transition-state theory on optB88-vdW//r2SCAN+rVV10 gives the reaction O-H* + IiPr → O* and (IiPr·H)* (IiPr = 1,3-diisopropylimidazol-2-ylidene) on non-crystalline SiO₂ with 4.1 surface OH groups per square nanometer (1.45 nm² cell, gas at 10 Pa) (remark: r2SCAN+rVV10 missed its lab check on sticking probabilities; no saddle was found; one patch of a glass that a learned potential made; the product can fall back, so it assumes a further step that takes 1 s; the reference surface relaxed to a lower form; the slab has a lower form) a log10 of the net rate per site in s⁻¹, ignoring competing reactions (150 °C) of 4.3, a log10 of the net rate per site in s⁻¹, ignoring competing reactions (250 °C) of 4.3, a log10 of the net rate per site in s⁻¹, ignoring competing reactions (350 °C) of 4.2 and a log10 of the net rate per site in s⁻¹, ignoring competing reactions (450 °C) of 3.3.